DFT results

Q: What does LAK on r2SCAN geometries give for an O atom (bonded to 2 In and 1 Zn; 3.05 Å from the defect) at an O vacancy holding two H (charge +2; as one H on metal and a hydroxyl; the missing O was bonded to 3 Zn; nearest metals Zn at 1.8 Å, Zn at 2.2 Å, Zn at 2.5 Å, Zn at 3.2 Å and In at 3.7 Å) in amorphous InGaZnO$_{4}$ quenched at 270 K/ps (remark: such values missed their lab check; a learned potential made the glass)?
A: The quadrupole coupling C_Q of ¹⁷O is 3.68 MHz.